{"formula": "boundary diffusion of W along the Σ5 (001) TGB in face-centered cubic Rh", "xc": "RPBE", "remark": "the same calculation in r2SCAN missed its lab check", "ΔE_sub of W relative to the most stable W state there [eV]": 0.00, "relative energy of the substitutional W–vacancy pair on Rh sites, referenced to the most stable W state there [eV]": 1.26, "energy penalty for W as an interstitial or interstitialcy relative to its most stable state there [eV]": 1.61}